First-principles data

r²SCAN run on amorphous mixed oxide of indium, gallium and zinc in the atomic proportions 2:3:1, 102 O atoms, defect-free, melt-quenched sample 1 (remark: not checked against measurements; a learned potential made the glass) finished: site-to-site standard deviation of the initial-state oxygen 1s core-level shift = 0.42 eV, min. O 1s ΔE_B (initial state, vs. mean) = -1.03 eV, maximum initial-state O 1s binding-energy shift relative to the mean over these atoms = 1.22 eV
r²SCAN run on amorphous mixed oxide of indium, gallium and zinc in the atomic proportions 10:1:1, 105 O atoms, defect-free, melt-quenched sample 1 (remark: not checked against measurements; a learned potential made the glass) finished: site-to-site standard deviation of the initial-state oxygen 1s core-level shift = 0.30 eV, min. O 1s ΔE_B (initial state, vs. mean) = -0.72 eV, maximum initial-state O 1s binding-energy shift relative to the mean over these atoms = 0.81 eV
PBEsol on HSE06 geometries run on Si(001)/SiO2/HfO2 stack, mean line of the regular O atoms inside the amorphous HfO2 in a stack (remark: one small model of the interface) finished: SD of the initial-state O 1s CLS over atomic sites = 0.23 eV
PBEsol on HSE06 geometries run on amorphous ZrO2 on amorphous Al2O3, mean line of the regular O atoms inside the amorphous Al2O3 in a stack (remark: one small model of the interface) finished: SD of the initial-state O 1s CLS over atomic sites = 0.44 eV
r²SCAN run on amorphous InGaZnO4 of low density (4.75 g/cm³), 96 O atoms, defect-free, quenched sample 4 (remark: not checked against measurements; a learned potential made the glass) finished: site-to-site standard deviation of the initial-state oxygen 1s core-level shift = 0.40 eV, min. O 1s ΔE_B (initial state, vs. mean) = -0.96 eV, maximum initial-state O 1s binding-energy shift relative to the mean over these atoms = 0.94 eV
r²SCAN run on amorphous mixed oxide of indium, gallium and zinc in the atomic proportions 3:1:1, 98 O atoms, defect-free, melt-quenched sample 4 (remark: not checked against measurements; a learned potential made the glass) finished: site-to-site standard deviation of the initial-state oxygen 1s core-level shift = 0.33 eV, min. O 1s ΔE_B (initial state, vs. mean) = -0.82 eV, maximum initial-state O 1s binding-energy shift relative to the mean over these atoms = 0.81 eV
PBEsol on HSE06+D3(BJ) geometries run on single-layer WSe2 with an amorphous Al2O3 overlayer, mean line of the regular O atoms inside the amorphous Al2O3 in a stack (remark: one small model of the interface) finished: SD of the initial-state O 1s CLS over atomic sites = 0.43 eV
PBEsol on HSE06 geometries run on amorphous HfO2 on an amorphous SiO2 substrate (structural model 2), mean line of the regular O atoms inside the amorphous SiO2 in a stack (remark: one small model of the interface) finished: SD of the initial-state O 1s CLS over atomic sites = 0.15 eV
r²SCAN run on amorphous mixed oxide of indium, gallium and zinc in the atomic proportions 3:1:2, 96 O atoms, defect-free, melt-quenched sample 3 (remark: not checked against measurements; a learned potential made the glass) finished: site-to-site standard deviation of the initial-state oxygen 1s core-level shift = 0.33 eV, min. O 1s ΔE_B (initial state, vs. mean) = -0.71 eV, maximum initial-state O 1s binding-energy shift relative to the mean over these atoms = 0.95 eV
PBEsol on HSE06 geometries run on 1.5% biaxially compressed SiO2/Si(001), mean line of the regular O atoms inside the amorphous SiO2 in a stack (remark: one small model of the interface) finished: SD of the initial-state O 1s CLS over atomic sites = 0.15 eV
PBEsol on r2SCAN geometries run on amorphous HfO2 sandwiched between two Ru(0001) electrodes, mean line of the regular O atoms 3 to 5.5 Å from the metal in the amorphous HfO2 in a stack (remark: one small model of the interface; the stack has a lower, rebuilt form) finished: SD of the initial-state O 1s CLS over atomic sites = 0.26 eV
r²SCAN run on amorphous mixed oxide of indium, gallium and zinc in the atomic proportions 2:1:3, 90 O atoms, defect-free, melt-quenched sample 1 (remark: not checked against measurements; a learned potential made the glass) finished: site-to-site standard deviation of the initial-state oxygen 1s core-level shift = 0.36 eV, min. O 1s ΔE_B (initial state, vs. mean) = -1.17 eV, maximum initial-state O 1s binding-energy shift relative to the mean over these atoms = 0.59 eV
PBEsol on HSE06 geometries run on a-La2O3-coated a-SiO2, mean line of the regular O atoms inside the amorphous La2O3 in a stack (remark: one small model of the interface) finished: SD of the initial-state O 1s CLS over atomic sites = 0.16 eV
r²SCAN run on amorphous In-Ga-Zn oxide (In:Ga:Zn = 5:1:6), 90 O atoms, defect-free, quenched sample 2 (remark: not checked against measurements; a learned potential made the glass) finished: site-to-site standard deviation of the initial-state oxygen 1s core-level shift = 0.32 eV, min. O 1s ΔE_B (initial state, vs. mean) = -0.70 eV, maximum initial-state O 1s binding-energy shift relative to the mean over these atoms = 0.75 eV
PBEsol on HSE06 geometries run on Al2O3 on the Ga-terminated GaAs(001) surface, mean line of the regular O atoms inside the amorphous Al2O3 in a stack (remark: one small model of the interface) finished: SD of the initial-state O 1s CLS over atomic sites = 0.45 eV
r²SCAN run on amorphous In-Zn-O with In:Zn = 1:1, 90 O atoms, defect-free, melt-quenched sample 3 (remark: not checked against measurements; a learned potential made the glass) finished: site-to-site standard deviation of the initial-state oxygen 1s core-level shift = 0.30 eV, min. O 1s ΔE_B (initial state, vs. mean) = -0.78 eV, maximum initial-state O 1s binding-energy shift relative to the mean over these atoms = 0.83 eV